According to transition-state theory on optB88-vdW//r2SCAN+rVV10, tricarbonyl(trimethylenemethane)ruthenium adsorbed on a full inhibitor layer of benzenethiol (bound by PhSH → C6H5S* + ½ H2; 1.9 per nm²) on Ru (0001), bare (lateral cell area 1.57 nm², under 10 Pa of gas) (remark: not checked against measurements; with estimated vibrations) has a lg θeq for molecular adsorption at 250 °C, with no reactions considered of -7.8.
According to transition-state theory on rev-vdW-DF2//r2SCAN+rVV10, tetrakis(dimethylamido)hafnium adsorbed on a full inhibitor layer of isopropanol (bound by iPrOH → C3H7O* + ½ H2; 3.4 per nm²), less one molecule per cell, on Cu (111), bare (lateral cell area 1.48 nm², under 10 Pa of gas) (remark: not checked against measurements; with estimated vibrations) has a lg θeq for molecular adsorption at 250 °C, with no reactions considered of -8.7.